First-principles data

WGeSi(100) surface (No. 107), film 6.5 angstroms in thickness by DFT (PBE) → work function 4.83 eV
LuHf$_{2}$Zr(11$\bar{2}$0) surface (No. 187), film 9.7 angstroms in thickness by DFT (PBE) → work function 3.09 eV
Ag$_{5}$CuSn$_{2}$ (No. 6), point defect Pb$_{\mathrm{Sn}}$ (site 1 of 2), 25% Pb-doped by r2SCAN meta-GGA → unit-cell parameter a 5.133 Å, b 4.724 Å, c-axis length 6.062 Å, average distance from the impurity site to the 12 nearest atoms 3.015 Å, change in cell volume per atom 1.647 %
KCuH$_{3}$ (No. 140), neutral point defect C$_{\mathrm{i}}$, 30-atom simulation cell by r2SCAN meta-GGA → maximum host-atom displacement 1.548 Å